Computed values

| Compound | Symmetry | Method | Result |
|---|---|---|---|
| orthorhombic RbGeI3 | Pna2_1 | r²SCAN+rVV10 | mean Bader basin volume (Rb) 30.0 Å³; mean Bader basin volume (Ge) 20.7 Å³; mean Bader basin volume (I) 50.4 Å³ |
| monoclinic K2PbUBr8 | P2/m | r²SCAN+U | mean Bader basin volume (K) 22.7 Å³; mean Bader basin volume (Pb) 26.8 Å³; mean Bader basin volume (U) 20.3 Å³; mean Bader basin volume (Br) 44.6 Å³ |
| cubic CeMgZn2 | Fm-3m | DFT-r2SCAN | mean Bader basin volume (Ce) 22.6 Å³; mean Bader basin volume (Mg) 7.5 Å³; mean Bader basin volume (Zn) 27.1 Å³ |
| Y2Cu4GeSi3 | P-4m2 | DFT-r2SCAN | mean Bader basin volume (Y) 15.1 Å³; mean Bader basin volume (Cu) 14.6 Å³; mean Bader basin volume (Ge) 17.8 Å³; mean Bader basin volume (Si) 17.6 Å³ |
| rhombohedral Ag6VF12 | R-3 | DFT-r2SCAN | mean Bader basin volume (Ag) 18.8 Å³; mean Bader basin volume (V) 6.2 Å³; mean Bader basin volume (F) 13.7 Å³ |
| tetragonal Mn2NiPt9 | P4/mmm | DFT-r2SCAN | mean Bader basin volume (Mn) 9.5 Å³; mean Bader basin volume (Ni) 10.0 Å³; mean Bader basin volume (Pt) 16.5 Å³ |
| tetragonal WPt12Zn3 | P4/mmm | DFT-r2SCAN | mean Bader basin volume (W) 12.2 Å³; mean Bader basin volume (Pt) 16.4 Å³; mean Bader basin volume (Zn) 9.9 Å³ |
| Cu2AuGeS4 | I-42m | DFT-r2SCAN | mean Bader basin volume (Cu) 13.3 Å³; mean Bader basin volume (Au) 23.3 Å³; mean Bader basin volume (Ge) 13.4 Å³; mean Bader basin volume (S) 22.5 Å³ |
| trigonal La3Ga2CrO9 | P-3m1 | r²SCAN+U | mean Bader basin volume (La) 17.6 Å³; mean Bader basin volume (Ga) 6.2 Å³; mean Bader basin volume (Cr) 7.0 Å³; mean Bader basin volume (O) 11.4 Å³ |
| orthorhombic Rb2KPuO5 | Immm | r²SCAN+U | mean Bader basin volume (Rb) 25.9 Å³; mean Bader basin volume (K) 21.4 Å³; mean Bader basin volume (Pu) 12.9 Å³; mean Bader basin volume (O) 16.6 Å³ |
| Tb2ZnMnO6 | P21/c | r²SCAN+U | mean Bader basin volume (Tb) 13.2 Å³; mean Bader basin volume (Zn) 8.2 Å³; mean Bader basin volume (Mn) 6.5 Å³; mean Bader basin volume (O) 11.6 Å³ |
| orthorhombic Cs3NaSn4 | Cmcm | DFT-r2SCAN | mean Bader basin volume (Cs) 44.7 Å³; mean Bader basin volume (Na) 11.5 Å³; mean Bader basin volume (Sn) 51.1 Å³ |
| YMg9Pd3 | C2/m | DFT-r2SCAN | mean Bader basin volume (Y) 20.4 Å³; mean Bader basin volume (Mg) 10.2 Å³; mean Bader basin volume (Pd) 48.9 Å³ |
| orthorhombic Ba2RuO3 | Immm | DFT-r2SCAN | mean Bader basin volume (Ba) 23.5 Å³; mean Bader basin volume (Ru) 17.7 Å³; mean Bader basin volume (O) 13.6 Å³ |
| SrVO3 | P4/mbm | r²SCAN+U | mean Bader basin volume (Sr) 15.1 Å³; mean Bader basin volume (V) 6.7 Å³; mean Bader basin volume (O) 11.9 Å³ |
| monoclinic Cu2AgAu | Cm | DFT-r2SCAN | mean Bader basin volume (Cu) 11.7 Å³; mean Bader basin volume (Ag) 15.8 Å³; mean Bader basin volume (Au) 18.5 Å³ |
| monoclinic Na3GaB4O9 | P2_1/m | DFT-r2SCAN | mean Bader basin volume (Na) 8.5 Å³; mean Bader basin volume (Ga) 8.6 Å³; mean Bader basin volume (B) 1.4 Å³; mean Bader basin volume (O) 15.6 Å³ |
| VWIr3 | P-1 | DFT-r2SCAN | mean Bader basin volume (V) 9.0 Å³; mean Bader basin volume (W) 12.8 Å³; mean Bader basin volume (Ir) 16.6 Å³ |
| tetragonal Li2CaMoF8 | I-4 | r²SCAN+U | mean Bader basin volume (Li) 3.2 Å³; mean Bader basin volume (Ca) 10.8 Å³; mean Bader basin volume (Mo) 10.0 Å³; mean Bader basin volume (F) 13.2 Å³ |
| Li4MoO5 | P-1 | DFT-r2SCAN | mean Bader basin volume (Li) 2.9 Å³; mean Bader basin volume (Mo) 8.4 Å³; mean Bader basin volume (O) 13.6 Å³ |
| ScGeF7 | P21/m | DFT-r2SCAN | mean Bader basin volume (Sc) 8.2 Å³; mean Bader basin volume (Ge) 5.4 Å³; mean Bader basin volume (F) 13.4 Å³ |
| Mg3CdTe4 | P-4m2 | r²SCAN+rVV10 | mean Bader basin volume (Mg) 7.6 Å³; mean Bader basin volume (Cd) 24.4 Å³; mean Bader basin volume (Te) 55.5 Å³ |
| Ag4InGa2 | P1 | DFT-r2SCAN | mean Bader basin volume (Ag) 18.7 Å³; mean Bader basin volume (In) 19.6 Å³; mean Bader basin volume (Ga) 16.6 Å³ |
| Sr3Y3MgTe8 | R-3m | r²SCAN+rVV10 | mean Bader basin volume (Sr) 20.2 Å³; mean Bader basin volume (Y) 16.8 Å³; mean Bader basin volume (Mg) 7.2 Å³; mean Bader basin volume (Te) 48.7 Å³ |
| rhombohedral Ti2Rh3In2 | R-3m | DFT-r2SCAN | mean Bader basin volume (Ti) 10.0 Å³; mean Bader basin volume (Rh) 20.0 Å³; mean Bader basin volume (In) 19.9 Å³ |
| monoclinic NaAsP2O8 | C2/m | DFT-r2SCAN | mean Bader basin volume (Na) 9.3 Å³; mean Bader basin volume (As) 5.5 Å³; mean Bader basin volume (P) 2.9 Å³; mean Bader basin volume (O) 14.8 Å³ |
| Bi2CmO4At | P4/mmm | DFT-r2SCAN | mean Bader basin volume (Bi) 21.0 Å³; mean Bader basin volume (Cm) 16.6 Å³; mean Bader basin volume (O) 13.7 Å³; mean Bader basin volume (At) 43.4 Å³ |
| tetragonal Ca2CuN2 | I4/mmm | DFT-r2SCAN | mean Bader basin volume (Ca) 12.6 Å³; mean Bader basin volume (Cu) 18.5 Å³; mean Bader basin volume (N) 16.6 Å³ |
| monoclinic Rb4U3O8(AsO4)2 | P2_1/m | DFT-r2SCAN | mean Bader basin volume (Rb) 26.7 Å³; mean Bader basin volume (U) 14.3 Å³; mean Bader basin volume (As) 8.0 Å³; mean Bader basin volume (O) 16.3 Å³ |
| monoclinic Na3YBi2S6 | C2/m | DFT-r2SCAN | mean Bader basin volume (Na) 9.5 Å³; mean Bader basin volume (Y) 14.6 Å³; mean Bader basin volume (Bi) 21.5 Å³; mean Bader basin volume (S) 32.7 Å³ |
| MgAl2O4 | Cmcm | DFT-r2SCAN | mean Bader basin volume (Mg) 4.6 Å³; mean Bader basin volume (Al) 3.1 Å³; mean Bader basin volume (O) 12.2 Å³ |
| Mg4Ga5Al2 | P2/m | DFT-r2SCAN | mean Bader basin volume (Mg) 6.5 Å³; mean Bader basin volume (Ga) 25.9 Å³; mean Bader basin volume (Al) 22.7 Å³ |